DFT results

* La2Ga3Ge in Fmmm: r2SCAN avg. Bader charge (La) 1.42 e, avg. Bader charge (Ga) -0.60 e, avg. Bader charge (Ge) -1.04 e
* Ca3Pt4Zn7 in C2/m: r2SCAN avg. Bader charge (Ca) 1.42 e, avg. Bader charge (Pt) -1.38 e, avg. Bader charge (Zn) 0.18 e
* HfTaN in P3m1: r2SCAN avg. Bader charge (Hf) 1.49 e, avg. Bader charge (Ta) 0.40 e, avg. Bader charge (N) -1.89 e
* C12H16BrFN2Pd in P-1: r²SCAN+rVV10 avg. Bader charge (N) -1.31 e, avg. Bader charge (H) 0.09 e, avg. Bader charge (Pd) 0.55 e, avg. Bader charge (C) 0.16 e, avg. Bader charge (Br) -0.59 e, avg. Bader charge (F) -0.70 e
* LaGdIn6 in P4/mmm: r2SCAN avg. Bader charge (La) 1.21 e, avg. Bader charge (Gd) 1.29 e, avg. Bader charge (In) -0.42 e
* Zr4FeRu3 in P4/mmm: r2SCAN avg. Bader charge (Zr) 1.48 e, avg. Bader charge (Fe) -1.22 e, avg. Bader charge (Ru) -1.56 e
* Ba3SiN3 in Cmce: r²SCAN+rVV10 avg. Bader charge (Ba) 1.13 e, avg. Bader charge (Si) 3.07 e, avg. Bader charge (N) -2.15 e
* TiPd4Au in Cmme: r2SCAN avg. Bader charge (Ti) 1.60 e, avg. Bader charge (Pd) -0.27 e, avg. Bader charge (Au) -0.51 e